First-principles data

Formula & Symmetry & System & Method & Remark & Result \\
\hline
TaSbO5 & I4mm & at 2 GPa & r2SCAN meta-GGA & doubtful & m$_h$* (harmonic average over directions) 1.444 m_e \\
tetragonal AsNa$_2$PRe$_2$ & P4mm & +1.5% equibiaxial strain in (001) & DFT (PBE) & - & a-axis lattice constant 4.026 Å; unit-cell edge length c 7.113 Å; ρ$_{calc}$ 7.552 g/cm3; average nearest-neighbor distance 2.657 Å; shortest As–X distance (X in the first shell) 2.550 Å; distance from As to its farthest first-shell neighbor 2.550 Å \\
tetragonal InLiO & P4/mmm & +1.5% equibiaxial strain in (110) & DFT (PBEsol) & - & cell volume per atom 13.4 A^3/atom \\
CaF2-type Al$_2$Pt & - & -1% equibiaxial strain in (001) & MS2 & - & density of states N(E) averaged over approximately E$_F$ ± 0.2 eV 0.385 states/eV per atom; average Fermi velocity 10.04 10⁵ m/s \\